Computed values

hydroxylated anatase TiO2 (001) facet with 4.7 singly coordinated OH groups per nm², C atom (in C6H6N; bonded to H and 2 C; one of 5 alike) of the adsorbed product of the step OH* + aniline → NHPh* + H2O, at a coverage of 0.78/nm² by r2SCAN on r2SCAN+rVV10 geometries (remark: the real surface's full reconstruction is left out; the product may have lower forms) → ground-state QTAIM charge of C -0.03 e, QTAIM charge of C in the presence of the core hole, including the hole's charge -1.26 e, change in adsorbate Bader electron population from the ground state to the core-hole state (overestimates electron transfer) 0.23, initial-state ΔBE(C 1s) range across like atoms (max − min) 0.25 eV
polar orthorhombic ZrO2 (space group 29) with cation-site Sc at 6.25% and compensating O vacancies on 1.56% of the O sublattice, epitaxially strained to the (111) plane of the polar phase at +1% biaxial strain, in its own lowest-energy orientation, single Zr30Sc2O63 SQS by r2SCAN+rVV10 (remark: not checked against measurements) → energy relative to the polar o-phase (Pca2_1) film 0.0 meV per formula unit
gaseous MoH2CpI by ωB97X-D3(BJ) → magnitude of the dipole moment 3.60 D
the reaction Ru(cymene)(chd)(g) + 16 HCOOH(g) → Ru(s) + 32 CO(g) + 27 H2(g), chd: 1,3-cyclohexadiene, cymene: p-cymene by RPBE//rev-vdW-DF2 (remark: this method missed its lab check, putting depositions too far uphill) → E_elec(products) − E_elec(reactants) 34.47 eV, reaction free energy at 200 °C with each gas at 1 bar -0.51 eV, reaction free energy at 300 °C with each gas at 1 bar -6.33 eV, reaction free energy at 400 °C with each gas at 1 bar -12.19 eV
amorphous Ga2O3, O atom (neighbours Ga at 1.78 Å (which has 4 O), Ga at 1.78 Å (4 O); 3.63 Å from the defect) at an O vacancy (charge 0; the missing O was bonded to 3 Ga; nearest metals Ga at 1.3 Å, Ga at 1.7 Å, Ga at 2.4 Å, Ga at 3.3 Å and Ga at 3.7 Å) by LAK with a full core hole on r2SCAN geometries (remark: such values missed their lab check; a learned potential made the glass) → chemical shift of the O K absorption edge onset vs. the same atom with the defect absent -1.17 eV, O K-edge NEXAFS centroid shift referenced to the same atom without the defect -0.15 eV
COH on Si-terminated C54-TiSi2(111) by rev-vdW-DF2 → shortest C–Si bond length between adsorbate and surface 1.92 Å, shortest C–Ti bond length between adsorbate and surface 2.17 Å, C–O bond distance in the adsorbate 1.42 Å, O–H bond distance in the adsorbate 0.98 Å
aqueous cleavage of the B-O bond of [B(OH)F2-OSiH3]⁻ (a cluster model of borosilicate glass) by F⁻, 3 additional explicit water molecules, 1 M etchant, dissociative pathway by ωB97M-V/SMD//B3LYP-D4 (remark: this method missed its lab check; continuum solvation is poor at so high a charge) → Gibbs energy of activation at 25 °C taken as the largest increase from the reactants or any preceding minimum 130.9 kJ/mol, log10 of the Eyring rate constant per bond (s⁻¹) at 25 °C and 1 M etchant -10.1, per-bond log_10(k_TST/L mol⁻¹ s⁻¹) at 25 °C in the dilute limit -10.1
breakdown of CH3N(C)CH2 already adsorbed on copper (111) into CH3NC* and CH2* by harmonic transition-state theory on r2SCAN+rVV10//rev-vdW-DF2 (remark: the same calculation in rev-vdW-DF2 missed its lab check on barriers; a stray imaginary mode, so a lower structure may lie near) → log10(k_f/s⁻¹) at 200 °C 4.9, log10(k_f/s⁻¹) at 300 °C 6.4, log10(k_f/s⁻¹) at 400 °C 7.5, log10 of the reverse rate coefficient in s⁻¹ per surface site at 300 °C, for unit coverages of the reacting species 1.6
cubic boron arsenide (BAs) (space group F-43m, no. 216), 1/2[1-10](111) slip, shuffle plane, p-type with a carrier density of 2×10²⁰ cm⁻³ by r2SCAN (remark: not checked against measurements) → unstable SFE with both in-plane and out-of-plane relaxation 2948 mJ/m², u_max/u_slip on the γ-line, relaxed both normal to the plane and sideways 0.5
gas-phase reaction TaCl → Ta + Cl by a collision-limit estimate on ωB97M-V//PBE0-D3(BJ) (remark: not checked against measurements; spin-orbit coupling is treated only roughly; a ground state's spin is unsure; the program warned about an electronic state) → upper limit of log10 k∞ (k∞ in s⁻¹) at 200 °C -29.7, upper limit of log10 k∞ (k∞ in s⁻¹) at 300 °C -22.0, upper limit of log10 k∞ (k∞ in s⁻¹) at 400 °C -16.5
gaseous Mo(MeCp)(CO), name: carbonyl(methylcyclopentadienyl)molybdenum by ωB97M-V//ωB97X-D3(BJ) (remark: a ground state's spin is unsure) → ground-state multiplicity 2
anatase TiO2 with 1 Ga for Ti and 1 P for Ti in 8 formula units, lowest arrangement found, stress-free, space group P1, the ideal anatase cell's axes a ≤ b, single domain at 0 K and fixed strain by LDA (remark: the same calculation in r2SCAN+rVV10 missed its lab check) → isotropic average of the static dielectric tensor 28.8, total (electronic + ionic) dielectric constant along a 37.9, static permittivity in the b direction 31.5, zero-frequency relative permittivity for E ∥ c 17.0
bare CoSi2(111), ending in a Si-Co-Si trilayer, surface Si atom (bonded to 3 Co and 3 Si, and to O and C of the adsorbate; 0.2 Å below the adsorbate-free surface's top heavy atom) beside reacted Co2(CO)8 (split into 2 × C4CoO4 (on Co and Si)), coverage 0.91 per nm² by r2SCAN+rVV10 (remark: other products may be lower) → shortest Si–Co bond length 2.21 Å, Si-Co bond length (max) 2.33 Å, min. Si-Si bond distance 2.50 Å, length of the longest silicon–silicon bond 2.55 Å, d(Si–O_ads) 1.80 Å, d(Si–C_ads) 2.12 Å
gallium nitride (GaN), hydrogen interstitial (H_i), defect charge of -1 by PBEsol → minimum principal value of the onsite force-constant tensor Φ_ii of the hydrogen atom 5.1 eV/Å², middle eigenvalue of the on-site force-constant matrix of H 6.9 eV/Å², H self-force constant along the stiffest principal axis 6.9 eV/Å²
R-type WSe2 homobilayer with AbA AbA stacking, anion sites in capitals, lowest plane first, at a biaxial strain of +4% by LDA (remark: not checked against measurements) → total energy relative to the AbA BcB configuration 82.72 meV per unit cell, d_int (distance between the layers' facing atomic planes) 3.801 Å
cubic tungsten (W) (space group Im-3m, no. 229), exchange of a solute Pd atom with a neighboring W vacancy, jump distance 2.74 Å, fractional displacement (0.5, 0.5, 0.5) by PBEsol (remark: not checked against measurements) → saddle-point energy relative to the initial state 0.82 eV
gaseous PbBr, name: lead monobromide by binary-encounter-Bethe (BEB) theory on Hartree-Fock orbitals with an ωB97M-V threshold (remark: not checked against measurements; too low, as an outer core shell is left out) → total electron-impact ionization cross section Q_ion(50 eV) 9.07 Å², total electron-impact ionization cross section Q_ion(70 eV) 8.76 Å², total electron-impact ionization cross section Q_ion(100 eV) 7.90 Å², total electron-impact ionization cross section Q_ion(200 eV) 5.62 Å², total electron-impact ionization cross section Q_ion(500 eV) 3.04 Å², total electron-impact ionization cross section Q_ion(1000 eV) 1.78 Å²
reactant complex of the gas-phase reaction Ru(chd)(CO)2 + Si(OOH)(OSiH3)3 → RuH(OOSi(OSiH3)3)(chd)(CO)2, singlet; second reactant: a molecular model of a hydroperoxide; surface modeled: silica; chd: 1,3-cyclohexadiene by r2SCAN-D4//ωB97X-D3(BJ) (remark: not checked against measurements) → enthalpy change from the free reactants at 298 K -121.2 kJ/mol
the aqueous reaction HF + SiH2(OH)(SiH2SiH3) → SiH2F(OH) + Si2H6, undissociated molecules at 1 mol/L in pure water, no explicit solvent by LC-ωPBE-D3(BJ)/SMD//B3LYP-D4 (remark: checked against only a few measurements; the continuum hydrates HF too weakly) → Δ_rG(25 °C) -133.1 kJ/mol
the reaction CF2* → CF* + F* on Ir(111) by r2SCAN+rVV10//rev-vdW-DF2 (remark: not checked against measurements) → reaction energy with each species adsorbed separately -0.62 eV
bilayer of GaSe-type Ga2SSe (Se-Ga-Ga-S from the bottom) on H-MoTe2 sliding from AbA BccB to AbA CaaC stacking, registry given bottom first, anions in caps, strained to a shared lattice constant a by optB86b-vdW (remark: not checked against measurements) → lattice constant 3.596 Å, change in the electrostatic potential step (top vacuum minus bottom vacuum) 69.2 mV, switchable out-of-plane polarization P_2D (half the absolute change in dipole per area) 0.306 pC/m
otherwise H-passivated Si(110) surface, reaction SiCl4(g) → SiCl3* + Cl* (dissociative adsorption) at two bonded surface atoms (bare Si and bare Si), 1.25 nm² supercell by r2SCAN+rVV10 → zero-point energy correction to the activation energy from the adsorbed state 0.00 eV, ΔE_ZPE of the TS with respect to the separated reactants 0.02 eV, zero-point vibrational energy (ZPVE) correction to the adsorption energy of the reactant before it reacts 0.01 eV, zero-point energy correction to the reaction energy from the separated reactants to the product 0.04 eV
electron-induced loss of a singly charged chlorine cation from gas-phase SnCl2(OH) leaving neutral SnCl(OH) and 2 free electrons by B2GP-PLYP-D3(BJ)//ωB97X-D3(BJ) (remark: not checked against measurements) → thermochemical threshold at 0 K 14.55 eV
monoclinic zirconium dioxide (space group P2_1/c, no. 14), cobalt atom occupying a zirconium lattice site (CoZr) by DD-RSH-CAM → nearest-neighbor Co-O distance (charge state -1) 1.87 Å, distance of the Co atom from the lattice site, charge -1 0.22 Å, nearest-neighbor Co-O distance (charge state -2) 2.07 Å, distance of the Co atom from the lattice site, charge -2 0.09 Å